Computed values

Compound; Symmetry; System; Theory; Remark; Result
alpha-quartz germanium(IV) oxide; P3_121, No. 152; O vacancy defect, charge +2, atom: Ge with 4 O at 1.72 to 2.01 Å, part of the defect; r2SCAN ΔSCF; such values missed their lab check; "Ge 2p XPS chemical shift relative to the defect-free host 1.78 eV; Ge 2p BE shift due to initial-state effects, relative to the perfect lattice 1.88 eV; final-state relaxation contribution to the Ge 2p BE shift from the perfect-lattice value -0.10 eV"
gas-phase dissociation Ru(CO)2(CNMe)⁺ → Ru(CO)(CNMe) + CO⁺; -; CNMe: methyl isocyanide; ωB97M-V//ωB97X-D3(BJ); "not checked against measurements; unsure, as CCSD(T) disagrees; a ground state's spin is unsure"; D(0 K) 9.76 eV
α-cristobalite SiO2(101) with 4.9 single silanols per nm²; -; "O atom (in Cl3H2HfO3Zr; bonded to H and Zr; accepting an H bond from O) of the adsorbed product of the step Zr-O-H* + HfCl4 → Zr-O-HfCl3* + HCl (earlier: ZrCl4 binds at O-H and loses Cl as HCl, then H2O replaces the grafted group's Cl with OH, releasing HCl (three times)), coverage 0.61 per nm²"; r2SCAN on r2SCAN+rVV10 geometries; the product may have lower forms; "ground-state Bader charge of O -1.30 e; final-state Bader charge of O, including the core-hole charge -0.93 e; gain in QTAIM electron population of the adsorbate due to the core hole (exaggerates the charge transfer) 0.16"
In2O3 glass; -; reaction In-O + HF → In-F + H-O of one molecule with one In-O bond, one representative bond, d(In–O) = 2.14 Å, forming ∠In–O–In = 100° and 118°, attacked In bound to 6 O, leaving O to 3 In; r2SCAN on r2SCAN+rVV10 geometries; "the same calculation in r2SCAN+rVV10 missed its lab check on reaction energies; a learned potential made the glass; other bonds change too; the search is unsure in glasses with a metal; the molecule falls apart with no barrier; the attacked bond doesn't fully break"; E(product) − E(empty glass) − E(free molecule) 0.14 eV